Simulation summary

Task: estimate the HSE06@PBE result for the orthorhombic Ge2N2O (010) surface (space group #36) (5.8-Å-thick slab).
Answer: calculated minimum direct energy gap 2.686 eV

Q: What does GLLB-SC give for the (010) surface of GaAlSb2 (space group Pmc21) (7.6 Å film)?
A: The calculated minimum direct energy gap is 1.401 eV.

Q: What does PBE0@PBE give for a sheet of PbF4 (space group I4/mmm) (3 layers)?
A: The calculated minimum direct energy gap is 5.102 eV.

Q: What does HSE06@PBE give for the hexagonal barium sulfide (11-20) surface (space group #194) (10.9-Å-thick slab)?
A: The calculated minimum direct energy gap is 2.790 eV.
When bulk BaS (NaCl type, Fm-3m) is measured, the smallest direct gap is 3.94 eV (single crystal, 2 K, direct gap at X point).